First-principles data

Q: What does DFT-LDA give for beta-oxygen ((0001)-plane biaxial strain: -1%)?
A: The volume is 14.1 Å3/atom.

Task: estimate the r2SCAN meta-GGA result for ordered BaSn0.5Ge0.5O3 in P4/mmm, #123.
Answer: formation enthalpy -2.44 eV/atom